{"formula": "H2 adsorbed on Mo(110) already carrying 10.7 H adatoms per square nanometre", "case": "surface cell area 1.12 nm²", "xc": "rev-vdW-DF2", "remark": "it may split as it lands", "shortest bond from adsorbate H to surface Mo [Å]": 1.92, "H-H bond length within the adsorbate [Å]": 0.85}